compound  symmetry  case  theory  result
Ag  C2/m  -2.4% equibiaxial strain in (001)  EAM (force field)  E_strain 5.453 meV per atom; ⟨σ∥⟩ (tension positive) -2.286 GPa
strontium hafnium titanium oxide (Sr2HfTiO6)  P4/mmm  at a pressure of 5 GPa  PBE  volume change -2.854 %
Hg3S2Se  P3m1  -  MACE-MPA-0+D3(BJ) (machine-learned potential)  average volume per atom 27.3 A^3/atom
H12CuSnN2O6  P-1  -1.5% equibiaxial strain in (100)  PBEsol+D3(BJ)  highest spin magnetic moment among all atomic sites 0.598 Bohr magnetons